| Compound | Symmetry | Method | Result |
|---|---|---|---|
| Sr3N2 (strontium nitride) | P-3m1, trigonal | r2SCAN meta-GGA | V/N 25.1 Å^3/atom |
| Mg(N3)2 (magnesium azide) | Ama2, orthorhombic | r2SCAN meta-GGA | V/N 20.0 Å^3/atom |
| Eu3TlC | Pm-3m, cubic | r2SCAN meta-GGA | V/N 27.3 Å^3/atom |
| YScCuZn | P4/nmm, tetragonal | r2SCAN meta-GGA | V/N 19.6 Å^3/atom |
| Li2AuF6 | P42/mnm, tetragonal | r2SCAN meta-GGA | maximum local magnetic moment 0.40 Bohr magnetons; μ_0M_s 0.00 T; min(E_non-FM) − E_FM -28.4 meV per magnetic atom |
| NaLiCu2Te2 | P4/nmm | HSE06 hybrid DFT | magnetic moment per atom 0.00 μB per atom |
| RbLi6OsO6 | R-3m | r2SCAN meta-GGA | ΔH_f -1.85 eV/atom |
| CsRb2Tl2Br5 | Immm | r2SCAN+rVV10 | V/N 39.8 Å^3/atom |